First-principles data

Q: What does LDA give for HfZr<sub>2</sub>C (space group Cmmm)?
A: The heat of formation is -0.4 eV per atom.

Task: estimate the PET-OMAD-S (machine-learned potential) result for Cd<sub>3</sub>SnS<sub>3</sub>Se (space group R3m).
Answer: arithmetic mean of the Voigt and Reuss shear moduli 29.15 GPa, VRH Young's modulus 76.67 GPa, C<sub>11</sub> 108.3 GPa, C<sub>12</sub> 49.64 GPa, C<sub>13</sub> 52.51 GPa and C<sub>33</sub> 96.83 GPa

Q: What does r²SCAN give for HfSn<sub>3</sub>O<sub>8</sub> (space group P2/m)?
A: The heat of formation is -2.3 eV per atom.

Q: What does GGA-PBEsol give for Ru<sub>3</sub>Zn<sub>2</sub>Si (space group Cmmm)?
A: The lowest ω<sub>opt</sub>(Γ) (< 0 if imaginary) is 66.33 cm⁻¹.